{"formula": "β-ZrSb₂", "case": "elements: metals", "xc": "r²SCAN", "energy of the cheapest swap of two unlike atoms [eV]": 2.73}
{"formula": "Ti₃Ge", "sg": "P4₂/n", "case": "elements: metals", "xc": "r²SCAN", "energy of the cheapest swap of two unlike atoms [eV]": 2.95}
{"formula": "ZrRuTe", "sg": "F-43m", "case": "elements: metals", "xc": "r²SCAN", "energy of the cheapest swap of two unlike atoms [eV]": 4.55}
{"formula": "LaPt", "sg": "Cmcm", "case": "elements: metals", "xc": "r²SCAN", "remark": "another defect is cheaper", "energy of the cheapest swap of two unlike atoms [eV]": 5.96}